In-Bi compound In₄Bi [P-3m1], -1.6% [1-100] uniaxial strain
functional: PBEsol
average DOS within approximately ±0.2 eV of the Fermi level: 0.435 states/eV per atom
E_strain: 0.562 meV/atom
uniaxial stress σ (positive in tension): -0.420 GPa

Au2AgNiIn2 [C2], +2% biaxial strain in the (010) plane
functional: PET-OMat-S (machine-learned potential)
E_strain: 4.633 meV/atom
direction-averaged in-plane stress σip (positive for tension): 1.870 GPa